- LuTiB2O6 in No. 148: PBEsol (remark: doubtful: it includes the strain energy of another functional's geometry) energy of mixing from LuBO3 and TiBO3 in the R-3c structure 15.30 meV/atom